1. rutile SnO2, complex formed by Zn replacing Sn and H in an interstitial position (Zn_{Sn}–H_{i}), charge state -1: r²SCAN Bader atomic charge at a single O site (distance to defect centre: 1.4 Å) -1.31 e, Bader atomic charge at a single O site (distance to defect centre: 1.7 Å) -1.28 e, Bader atomic charge at a single O site (distance to defect centre: 2.2 Å) -1.28 e, Bader atomic charge at a single O site (distance to defect centre: 2.4 Å) -1.28 e, Bader atomic charge at a single O site (distance to defect centre: 2.7 Å) -1.27 e, Bader atomic charge at a single Sn site (distance to defect centre: 2.7 Å) 2.58 e
2. Mo(110), with half a layer of O in threefold hollows (2×1), O atom (bonded to C and Al, and to 2 Mo of the surface) of intact adsorbed AlMe2(OiPr), coverage 0.89 per nm²: r2SCAN on r2SCAN+rVV10 geometries (remark: at best metastable, as a reacted form is lower) O Bader charge (ground state) -1.29 e, Bader charge on O in the core-hole state, including the charge of the hole -0.80 e, adsorbate's uptake of Bader electrons in response to core ionisation (overstates the charge transfer) 0.38
3. InGaZnO4 [P2/m], complex formed by Sn replacing In and a missing In atom (SnIn–VIn), ordered Ga and Zn rows, Q = -2, sites and coordination: In (6 × O, d = 2.15–2.21 Å) and In (6 × O, d = 2.17–2.23 Å): r²SCAN Bader atomic charge at a single O site (distance to defect centre: 1.5 Å) -1.26 e, Bader atomic charge at a single O site (distance to defect centre: 1.6 Å) -1.29 e, average Bader charge of 2 O atoms 2.7 Å from the defect center -1.30 e, average Bader charge of 2 In atoms 2.8 Å from the defect center 1.94 e, Bader atomic charge at a single O site (distance to defect centre: 2.9 Å) -1.28 e, Bader atomic charge at a single O site (distance to defect centre: 3.0 Å) -1.28 e
4. a-HfO2 between two TiN(001) contacts (5.2 extra O/nm²), O atom (bonded to 1 Ti at 1.73 Å and 1 Hf at 2.22 Å with an angle of 134°; 2.1 Å into the amorphous HfO2 from the electrode's outer plane) in a stack: r²SCAN (remark: one small model of the interface; the stack has a lower, rebuilt form) O Bader charge (ground state) -1.10 e, number of screening electrons drawn onto the core-hole atom in states within roughly 1 eV of the Fermi energy 0.00
5. clean NiAl(110) slab, O atom (in CO; bonded to C) of reacted W(CO)6 (split into C5O5W (on Al and Ni) and CO (on Ni)), coverage 1.08 × 10¹⁴ cm⁻²: r2SCAN on r2SCAN+rVV10 geometries (remark: other products may be lower) O Bader charge (ground state) -1.14 e, Bader charge on O in the core-hole state, including the charge of the hole -0.72 e, adsorbate's uptake of Bader electrons in response to core ionisation (overstates the charge transfer) 1.04
6. dehydrated a-SiO2 surface carrying free OH groups (1.4 per nm²) alongside strained, exposed Si atoms, surface O atom (bonded to Si, and to C of the adsorbate; 1.8 Å below the adsorbate-free surface's top heavy atom) beside reacted CF2 (inserted into a surface Si-O bond), coverage 0.69 × 10¹⁴ cm⁻²: r2SCAN on r2SCAN+rVV10 geometries (remark: one small patch, and a learned potential made the glass; the surface is metastable, as it has a lower form; other products may be lower) O Bader charge (ground state) -1.41 e, Bader charge on O in the core-hole state, including the charge of the hole -0.80 e
7. hexagonal La2O3, Si replacing La (SiLa), charge +1, atom: O with 5 La at 2.38 to 2.86 Å, 3.6 Å from the defect: r²SCAN net Bader charge on O in the ground state -1.40 e, shift in the QTAIM atomic charge of O from its value in the defect-free crystal 0.04 e
8. monoclinic ZrO2 [P21/c], Mg on Zr's site next to interstitial H, charge -1: r²SCAN Bader atomic charge at a single O site (distance to defect centre: 3.0 Å) -1.38 e, Bader atomic charge at a single Zr site (distance to defect centre: 3.1 Å) 2.66 e, Bader atomic charge at a single O site (distance to defect centre: 3.2 Å) -1.36 e, average Bader charge of 2 O atoms 3.3 Å from the defect center -1.30 e, Bader atomic charge at a single Zr site (distance to defect centre: 3.3 Å) 2.64 e, Bader atomic charge at a single O site (distance to defect centre: 3.6 Å) -1.37 e
9. bare InP(110), O atom (in ClMoO2; bonded to Mo, and to In of the surface; one of 2 alike) of the adsorbed product of the step MoO2Cl2 → MoO2Cl* + Cl*, coverage 0.68 per nm²: r2SCAN on r2SCAN+rVV10 geometries (remark: the product may have lower forms; less sure, as electrons probably drifted into a level that the hole pulls down) Bader charge on O in the core-hole state, including the charge of the hole -0.64 e, adsorbate's uptake of Bader electrons in response to core ionisation (overstates the charge transfer) 0.58
10. bare Cu(111), O atom (in CO; bonded to C) of reacted tricarbonyl(1,3-cyclohexadiene)ruthenium (split into C8H8O2Ru (on Cu) and CO (on Cu)), coverage 1.14 per nm²: r2SCAN on r2SCAN+rVV10 geometries (remark: other products may be lower) O Bader charge (ground state) -1.10 e, Bader charge on O in the core-hole state, including the charge of the hole -0.74 e, adsorbate's uptake of Bader electrons in response to core ionisation (overstates the charge transfer) 1.02
11. bare MgO(100), O atom (bonded to H and C) of intact adsorbed acetic acid, coverage 0.71 per nm²: r2SCAN on r2SCAN+rVV10 geometries (remark: at best metastable, as a reacted form is lower) O Bader charge (ground state) -1.21 e
12. zircon (ZrSiO4), complex formed by H in an interstitial position and H in an interstitial position (H_{i}–H_{i}), charge 0, atom: O with 1 Si at 1.62 Å and 2 Zr at 2.23 to 2.29 Å, 1.9 Å from the defect: r²SCAN net Bader charge on O in the ground state -1.49 e, shift in the QTAIM atomic charge of O from its value in the defect-free crystal -0.01 e